Calculations on monoclinic Cs2S2O5 (C2/c, #15) with r2SCAN+rVV10 yield a volume of 22 Å³ per atom.

With DFT-r2SCAN, we obtain for rhombohedral Nb2Ga2C (R-3m, #166) a volume of 16 Å³ per atom.

Calculations on Sr2CdP2 (Pmmn) with DFT-r2SCAN yield a volume of 27 Å³ per atom.

With r2SCAN+rVV10, we obtain for tetragonal Tl3HgBr5 (I4/mcm, #140) a volume of 32 Å³ per atom.